{"compound": "barium titanium oxide (Ba2Ti13O22)", "space_group": "P21", "system": "neutral Ba monovacancy (V(Ba)), 2a site (0.08, 0, 0.08), Ba-rich conditions", "method": "r²SCAN+U", "E_form [eV]": 3.97}
{"compound": "MgCdSn2As4", "space_group": "I-4", "system": "Al on Sn's site, site 2b at 0 0 0.5, in the growth that favours it most", "method": "r²SCAN+rVV10 with HSE06 band edges", "formation energy with the Fermi level at midgap [eV]": 0.52}
{"compound": "YbOCl (ytterbium oxychloride)", "space_group": "R-3m", "system": "neutral Cl monovacancy (V(Cl)), chlorine chemical potential at its upper limit", "method": "r²SCAN+rVV10", "E_form [eV]": 2.16}
{"compound": "FeAl", "space_group": "P4/mmm", "system": "dilute S solute", "method": "r2SCAN", "remark": "it replaces Fe; with a chemical potential of -0.19 eV for the replaced atom", "solution enthalpy referenced to the pure solute element [eV]": 1.29}
{"compound": "ZnMg2SeS2", "space_group": "Cmc21", "system": "Se monovacancy (V(Se))", "method": "r²SCAN with HSE06 band edges", "charge-state transition level (+2/0) referenced to the VBM [eV]": 2.04, "charge-state transition level (+2/0) under the CBM [eV]": 1.77, "charge-state transition level (0/−1) referenced to the VBM [eV]": 3.59, "charge-state transition level (0/−1) under the CBM [eV]": 0.22, "charge-state transition level (−1/−2) referenced to the VBM [eV]": 3.73, "charge-state transition level (−1/−2) under the CBM [eV]": 0.08}
{"compound": "In2Mn3Sb3O14(110)", "space_group": "C2/m", "system": "half a plane of O termination above O, from the bulk band edges", "method": "r²SCAN+U", "IP [eV]": 5.88}
{"compound": "CsHg2PuBr8", "space_group": "P-1", "method": "r²SCAN+rVV10", "magnetization M [μB/atom]": 0.42}
{"compound": "ZrAl3-type InPd3(001)", "space_group": "I4/mmm", "system": "PdIn termination above 2 Pd", "method": "r2SCAN", "E_vac − EF [eV]": 4.39}
{"compound": "intermetallic Sr2AuGa7(112)", "space_group": "P4mm", "system": "AuGa termination above Sr2Ga4", "method": "r2SCAN", "E_vac − EF [eV]": 3.78}
{"compound": "MgSr2TeO6", "space_group": "C2/m", "system": "Te-on-Mg antisite defect (Te(Mg))", "method": "r²SCAN with HSE06 band edges", "remark": "further charges may be stable", "charge-state transition level (+4/+2) referenced to the VBM [eV]": 1.86, "charge-state transition level (+4/+2) under the CBM [eV]": 2.73}
{"compound": "InSbS3", "space_group": "Pnma", "system": "Sn-for-Sb substitution (Sn(Sb))", "method": "HSE06", "remark": "further charges may be stable", "charge-state transition level (+1/−1) referenced to the VBM [eV]": 0.85, "charge-state transition level (+1/−1) under the CBM [eV]": 1.29}
{"compound": "C15H10CdO6", "space_group": "P2/c", "system": "N-for-O substitution (N(O)), 4g, (x, y, z) = (0.07, 0.16, 0.97), μi fixed by the compound's decomposition phases", "method": "r²SCAN+rVV10 with HSE06 band edges", "formation energy with the Fermi level at midgap [eV]": 2.63}
{"compound": "rutile GeO2", "space_group": "P42/mnm", "system": "Sb on Ge's site next to a vacancy of Ge", "method": "HSE06", "charge-state transition level (−2/−3) referenced to the VBM [eV]": 1.90, "charge-state transition level (−2/−3) under the CBM [eV]": 1.84}
{"compound": "Cu2CdSnTe3S", "space_group": "Cm", "system": "Nd on Cd's site, in the growth that favours it most", "method": "r²SCAN+rVV10 with HSE06 band edges", "remark": "further charges may be stable", "formation energy at the VBM for charge state +1 [eV]": 1.63, "formation energy at the VBM for charge state -1 [eV]": 3.25}
{"compound": "Li6HoB3O9", "space_group": "P21/c", "system": "Si-for-B substitution (Si(B)), Wyckoff 4e, x = 0.06, y = 0.62, z = 0.69", "method": "r²SCAN with HSE06 band edges", "remark": "4f levels left out", "charge-state transition level (+1/−1) referenced to the VBM [eV]": 4.52, "charge-state transition level (+1/−1) under the CBM [eV]": 2.07}
{"compound": "Ta5Si1.5Ge1.5", "space_group": "I4/mcm", "system": "configurationally random alloy", "method": "r2SCAN", "average tantalum–silicon nearest-neighbour (NN) separation [angstrom]": 2.67, "average tantalum–germanium nearest-neighbour (NN) separation [angstrom]": 2.70, "average first-neighbour Si–Si interatomic distance [angstrom]": 2.42, "average silicon–germanium nearest-neighbour (NN) separation [angstrom]": 2.47, "average first-neighbour Ge–Ge interatomic distance [angstrom]": 2.52}